When a Hf atom (in Cl3Hf; bonded to 3 Cl, and to 3 O of the surface) of the adsorbed product of the step HfCl4 → HfCl3* + Cl* on bare α-Al2O3(0001) (coverage 0.73 per nm²) is calculated with r2SCAN ΔSCF on r2SCAN+rVV10 geometries (remark: its lab check passed, but had no case like this; its calibration, in a metal, may not carry over; the product may have lower forms; less sure for a transition metal in a compound), the EB(Hf 4f7/2) (adsorbate-free surface E_vac = 0, calibrated to one experimental line) is 22.41 eV.

When a surface Hf atom (bonded to 4 F and 4 O; 2.2 Å below the adsorbate-free surface's top heavy atom) beside intact adsorbed RuO4 on F-terminated m-HfO2(-111) (18.3 F nm⁻²) (areal coverage of 0.76 per square nanometer) is calculated with PBEsol ΔSCF on r2SCAN+rVV10 geometries (remark: its lab check passed, but had no case like this; the surface is metastable, as it has a lower form; its calibration, in a metal, may not carry over; a bond of the surface opens; less sure for a transition metal in a compound), the EB(Hf 4f7/2) (adsorbate-free surface E_vac = 0, calibrated to one experimental line) is 24.27 eV.

When a Hf atom (bonded to 4 Br, and to O of the surface) of intact adsorbed HfBr4 on silicon (100) surface (2×1) whose dimers each carry one hydrogen atom and one OH group, with all the groups on the same side of the row (areal coverage of 0.85 per square nanometer) is calculated with PBEsol ΔSCF on r2SCAN+rVV10 geometries (remark: its lab check passed, but had no case like this; its calibration, in a metal, may not carry over; less sure, as electrons probably drifted into a level that the hole pulls down; less sure for a transition metal in a compound), the EB(Hf 4f7/2) (adsorbate-free surface E_vac = 0, calibrated to one experimental line) is 21.43 eV.

When a Hf atom (in Cl2HHfO; bonded to O and 2 Cl, and to 2 O of the surface) of the adsorbed product of the step O-HfCl3* + H2O → O-HfCl2(OH)* + HCl (earlier: HfCl4 binds at O-H and loses Cl as HCl) on silanol-terminated SiO2 (α-cristobalite, (101) face) with 4.9 single ≡Si–OH sites per nm² (areal coverage of 0.61 per square nanometer) is calculated with HSE06 ΔSCF on r2SCAN+rVV10 geometries (remark: its lab check passed, but had no case like this; its calibration, in a metal, may not carry over; the product may have lower forms; less sure for a transition metal in a compound), the EB(Hf 4f7/2) (adsorbate-free surface E_vac = 0, calibrated to one experimental line) is 23.33 eV.

We ran PBEsol ΔSCF on r2SCAN+rVV10 geometries on a Hf atom (in H4HfN2; bonded to 2 N, and to 4 N of the surface) of the adsorbed product of the step N-H* + N-Hf(NH2)3* → (N)2Hf(NH2)2* + NH3 (earlier: HfCl4 binds at N-H and loses Cl as HCl, then NH3 replaces the grafted group's Cl with NH2, releasing HCl (three times)) on β-Si3N4 (0001) facet functionalized with NH2 at 6.0/nm² and NH at 6.0/nm² (areal coverage of 0.67 per square nanometer) (remark: its lab check passed, but had no case like this; its calibration, in a metal, may not carry over; the product may have lower forms; less sure for a transition metal in a compound) and found that its EB(Hf 4f7/2) (adsorbate-free surface E_vac = 0, calibrated to one experimental line) is 19.07 eV.

We ran r2SCAN ΔSCF on r2SCAN+rVV10 geometries on a Hf atom (bonded to 3 N and 2 C, and to 2 Si of the surface) of intact adsorbed HfCp(NMe2)3 on clean C54 TiSi2(001) surface (areal coverage of 0.64 per square nanometer) (remark: its lab check passed, but had no case like this; the thin slab distorts; the surface is metastable, as it has a lower form; partly dissociated, with a bond stretched by over 18%; its calibration, in a metal, may not carry over; less sure for a transition metal in a compound) and found that its binding energy Eb of the hafnium 4f7/2 level with respect to the Fermi energy after calibration to one experimental line is 15.60 eV.

We ran RPBE ΔSCF on r2SCAN+rVV10 geometries on a Hf atom (in C6H18HfN3; bonded to 3 N, and to 3 Rh of the surface) of the adsorbed product of the step Hf(NMe2)4 → Hf(NMe2)3* + NMe2* on bare Rh(111) surface (areal coverage of 1.01 per square nanometer) (remark: its lab check passed, but had no case like this; its calibration, in a metal, may not carry over; the product may have lower forms; less sure for a transition metal in a compound) and found that its binding energy Eb of the hafnium 4f7/2 level with respect to the Fermi energy after calibration to one experimental line is 14.88 eV.

When a Hf atom (in C4H12HfN2; bonded to 2 N, and to 3 O of the surface) of the adsorbed product of the step Hf(NMe2)3* → Hf(NMe2)2* + NMe2* (earlier: Hf(NMe2)4 dissociates at its bond to NMe2) on clean wz-ZnO(10-10) surface (areal coverage of 0.75 per square nanometer) is calculated with PBEsol ΔSCF on r2SCAN+rVV10 geometries (remark: its lab check passed, but had no case like this; its calibration, in a metal, may not carry over; the product may have lower forms; less sure for a transition metal in a compound), the EB(Hf 4f7/2) (adsorbate-free surface E_vac = 0, calibrated to one experimental line) is 21.21 eV.

When a Hf atom (bonded to 4 F, and to 2 Cu of the surface) of intact adsorbed HfF4 on bare Cu(111) (coverage 1.14 per nm²) is calculated with RPBE ΔSCF on r2SCAN+rVV10 geometries (remark: its lab check passed, but had no case like this; its calibration, in a metal, may not carry over; less sure for a transition metal in a compound), the binding energy Eb of the hafnium 4f7/2 level with respect to the Fermi energy after calibration to one experimental line is 16.40 eV.

We ran r2SCAN ΔSCF on r2SCAN+rVV10 geometries on a Hf atom (bonded to 4 N) of intact adsorbed Hf(NMe2)4 on bare W(110) surface (areal coverage of 0.88 per square nanometer) (remark: its lab check passed, but had no case like this; its calibration, in a metal, may not carry over; at best metastable, as a reacted form is lower; less sure for a transition metal in a compound) and found that its binding energy Eb of the hafnium 4f7/2 level with respect to the Fermi energy after calibration to one experimental line is 15.03 eV.

We ran RPBE ΔSCF on r2SCAN+rVV10 geometries on a Hf atom (bonded to 4 I, and to O and 2 Ir of the surface) of intact adsorbed HfI4 on Ir(111), with a quarter layer of O in fcc hollows (2×2) (coverage 0.98 per nm²) (remark: its lab check passed, but had no case like this; partly dissociated, with a bond stretched by over 18%; its calibration, in a metal, may not carry over; at best metastable, as a reacted form is lower; a bond of the surface opens; less sure for a transition metal in a compound) and found that its binding energy Eb of the hafnium 4f7/2 level with respect to the Fermi energy after calibration to one experimental line is 14.99 eV.

We ran RPBE ΔSCF on r2SCAN+rVV10 geometries on a Hf atom (in C6H18HfN3; bonded to 3 N, and to O of the surface) of the adsorbed product of the step O-H* + Hf(NMe2)4 → O-Hf(NMe2)3* + HNMe2 on TiN(111) with a complete O monolayer at the would-be N positions and 1/3 ML of H bound to O (areal coverage of 1.08 per square nanometer) (remark: its lab check passed, but had no case like this; an idealized termination; its calibration, in a metal, may not carry over; the product may have lower forms; the hole is probably overscreened in this small cell; less sure for a transition metal in a compound) and found that its binding energy Eb of the hafnium 4f7/2 level with respect to the Fermi energy after calibration to one experimental line is 15.91 eV.

We ran r2SCAN ΔSCF on r2SCAN+rVV10 geometries on a Hf atom (in Cl3Hf; bonded to 3 Cl, and to 2 N of the surface) of the adsorbed product of the step N-H* + HfCl4 → N-HfCl3* + HCl on GaN(10-10), with one NH2 on each top Ga and one H on each top N (coverage 1.01 per nm²) (remark: its lab check passed, but had no case like this; its calibration, in a metal, may not carry over; the product may have lower forms; less sure for a transition metal in a compound) and found that its EB(Hf 4f7/2) (adsorbate-free surface E_vac = 0, calibrated to one experimental line) is 20.53 eV.

We ran PBEsol ΔSCF on r2SCAN+rVV10 geometries on a Hf atom (bonded to 4 Cl, and to 2 O of the surface) of intact adsorbed HfCl4 on AlN(10-10), with one OH on each top Al and one H on each top N (coverage 1.08 per nm²) (remark: its lab check passed, but had no case like this; the surface is metastable, as it has a lower form; its calibration, in a metal, may not carry over; less sure for a transition metal in a compound) and found that its EB(Hf 4f7/2) (adsorbate-free surface E_vac = 0, calibrated to one experimental line) is 21.48 eV.

We ran r2SCAN ΔSCF on r2SCAN+rVV10 geometries on a Hf atom (bonded to O and 11 C) of gaseous methoxo(methyl)bis(methylcyclopentadienyl)hafnium (Hf(MeCp)2Me(OMe)) (gas phase, single molecule) (remark: its lab check passed, but lacked some of these elements; its calibration, in a metal, may not carry over; less sure for a transition metal in a compound) and found that its binding energy Eb of the hafnium 4f7/2 level with respect to the vacuum level on a scale anchored to one measured peak is 20.83 eV.

We ran PBEsol ΔSCF on r2SCAN+rVV10 geometries on a Hf atom (bonded to 4 N) of gaseous tetrakis(dimethylamido)hafnium (Hf(NMe2)4) (gas phase, single molecule) (remark: its lab check passed, but lacked some of these elements; its calibration, in a metal, may not carry over; less sure for a transition metal in a compound) and found that its binding energy Eb of the hafnium 4f7/2 level with respect to the vacuum level on a scale anchored to one measured peak is 19.92 eV.